ωB97M-V//ωB97X-D3(BJ) predicts that gaseous Ru(PH3)⁺ (cation of: (phosphine)ruthenium) has a ground state multiplicity M of 4.
DFT (r2SCAN) predicts that oxygen interstitial in low-density a-InGaZnO4 with a density of 5.53 g cm⁻³ (charge 0, as a peroxide ion, with O bonded to Ga at 1.86 Å, and O bonded to Zn at 2.12 Å, Zn at 2.14 Å, In at 2.22 Å) (remark: a learned potential made the glass) has an O–O bond distance of 1.491 Å, a highest local vibrational mode frequency of the defect (harmonic, frozen host) of 878 cm⁻¹ and an avg. Bader charge per atom of that O of -0.70 e.
r²SCAN+rVV10 gives Zr(NEtMe)4 adsorbed on fluorinated monoclinic ZrO2(-111), with 18.0 F per nm² (undissociated, 0.75 molecules/nm²) (remark: the surface is metastable, as it has a lower form; a bond of the surface opens) an adsorbate charge state from Bader charge analysis (net charge, electron gain negative) of 0.39 e and an adsorption-induced change in vacuum level, ΔE_vac of -2.23 eV.
ωB97M-V//ωB97X-D3(BJ) predicts that gas-phase fragmentation of the SnFCl3⁻ anion to SnFCl2⁻ and atomic chlorine (remark: not checked against measurements) has a D(0 K) of 1.95 eV.
r²SCAN+rVV10 predicts that tricarbonyl(trimethylenemethane)ruthenium adsorbed on a full inhibitor layer of ethanol (bound by EtOH + OH* → C2H5O* + H2O; 4.7 per nm²) on amorphous Ta2O5 with 4.7 OH per nm² (1.27 nm² cell) (remark: one patch of a glass that a learned potential made; the slab has a lower form) has a shortest H···H distance between the molecule and an inhibitor of 2.18 Å, a Δz of the precursor's Ru from the undisturbed layer's top heavy atom, positive above it of 1.5 Å and a net Bader charge of the adsorbed molecule of -0.02 e.
PBE0-D3(BJ)//ωB97X-D3(BJ) predicts that the gas-phase dissociation Ru(CO)4(CNMe) → Ru(CO)4 + CNMe (CNMe: methyl isocyanide) (remark: not checked against measurements) has a ΔE_diss(0 K) of 1.71 eV.
DD-PBE0 on HSE06 geometries gives N on C's site next to a vacancy of Si in 3C-SiC (space group F-43m) (3C polytype, charge 0, spin 3/2, about C3v symmetry, nucleus: Si with 4 C at 1.88 to 1.89 Å, 4.61 Å from the atom with the most spin, mean of 6 alike) (remark: a state with opposed spins is lower; not HSE06's ground state) a Voronoi spin population of the atom of 0.007 electrons.
optB88-vdW//rev-vdW-DF2 gives CH3(ads) → CH2(ads) + H(ads) on the Ir(111) surface (remark: not checked against measurements) a reaction energy for separately adsorbed reactants and products of 0.00 eV.
r²SCAN+rVV10 predicts that substitutional Sc_Hf defect at the (010) 180° domain wall of Pca2_1 HfO2 (defect at (0, 0, 0) of the nonpolar prototype cell, charge state -1, one per 53 Å² of a wall that preserves the tetragonal pattern and polar-layer registry and moves with each O staying in its cation tetrahedron) (remark: not checked against measurements) has a clean-wall barrier for an equal wall area of 0.264 eV.
LAK predicts that SrPtIn (space group Pnma) (r2SCAN-relaxed structure, b < a < c) has a ballistic conductance per unit area across the (111) plane of 0.454 ×10¹⁵ S/m².
rev-vdW-DF2 predicts that SiBr2(ads) → SiBr(ads) + Br(ads) on Si-terminated tetragonal MoSi2(112) (remark: this method missed its lab check) has a barrier height from the adsorbed reactant to the transition state of 0.15 eV and a transition-state level on the energy profile, with the gas-phase reactant as zero of -2.06 eV.
HISS gives H_i point defect near the interface of a-HfO2 on a-SiO2 (site in a-HfO2 at 5.5 Å from interface no. 2, bound to 1 O in the +2 state and to 3 Hf in the -1 state) (remark: one site in one model; the glass itself may hold the carrier; a charge may be bound only by the small cell; the same calculation in HSE06 missed its lab check) a (+2/+1) charge transition level above the VBM of amorphous HfO2 of 0.13 eV.